Pb<sub>4</sub>AsTe<sub>2</sub>Br [P-1], P-1 order
functional: DFT (PBE)
formation energy: -0.42 eV per atom

TiAl2 [Immm], on the lattice of NiAl2
functional: DFT (LDA)
calculated band gap: 0.00 eV

InGa3N2As2 [Pm], +2.25% biaxial strain in the (001) plane
functional: WC
density of states within about 0.2 eV of the Fermi level: 0.101 states/eV per atom
energy relative to the unstrained cell: 9.436 meV/atom
mean in-plane stress, positive in tension: 3.702 GPa

Y3In2Al3N8 [Cm], -2.4% biaxial strain in the (001) plane
functional: DFT (PBEsol)
calculated smallest direct gap: 1.290 eV

TiSiC<sub>2</sub> [P3m1], P3m1 order with 25% unlike pairs
functional: SevenNet-l3i5 (machine-learned potential)
volume: 11.7 Å³ per atom

hafnium titanium sulfide HfTiS<sub>4</sub> [Cmmm], +3% biaxial strain in the (001) plane
functional: PET-OMAD-S (machine-learned potential)
volume: 21.2 Å³ per atom

intermetallic Cd<sub>2</sub>Bi [P6/mmm]
functional: DFT (PBEsol)
mean Fermi velocity: 10.10 10⁵ m/s

cadmium mercury sulfide Cd<sub>4</sub>HgS<sub>5</sub> [P3m1], P3m1 order with 10% unlike pairs
functional: Stillinger-Weber (force field)
volume: 24.9 Å³ per atom

intermetallic CaMg<sub>4</sub>Mn [P-6m2]
functional: DFT (PBE)
density of states within about 0.4 eV of the Fermi level: 0.755 states/eV per atom
spin polarisation near the Fermi level: -28.70 %
largest spin moment on one atom: 4.071 μB

nickel monogermanide [Pm-3m]
functional: DFT (r2SCAN)
remark: without LO-TO splitting
highest zone-center phonon frequency: 140 cm⁻¹

strontium titanium chromium telluride Sr<sub>2</sub>TiCrTe<sub>6</sub> [P-3m1]
functional: DFT (PBEsol)
density: 5.976 g/cm³
mean distance to the nearest neighbour: 2.864 Å
lattice constant a: 7.401 Å
lattice constant c: 6.096 Å
mean distance from the Cr site to its 8 nearest neighbours: 2.768 Å

cobalt monosilicide [Pmmn]
functional: DFT (PBEsol)
volume: 10.9 Å³ per atom